Computed values

According to DFT (PBE), hexagonal AgCuAl2 in #187 has a cell length a of 2.907 angstrom, a c lattice constant of 8.432 angstrom, a ρ_calc of 6.066 g/cm^3 and a mean distance to the closest neighbouring atom of 2.637 angstrom.
According to DFT (PBE), LuCu4Al8 in I4/mmm (+1% biaxial strain in the (001) plane) has a mean atomic volume of 15.5 Å³ per atom.
According to PET-MAD-S 1.6 (machine-learned potential), trigonal TiMoC in #157 (remark: without LO-TO splitting) has a highest-frequency Γ mode without LO–TO splitting of 608 cm⁻¹.
According to HSE06@PBE, monoclinic ordered Mg0.5Zn0.5O in #12 has a calculated energy band gap of 4.08 eV. Experiment gives Mg0.5Zn0.5O (alloy) a band gap of 4.5 eV (film).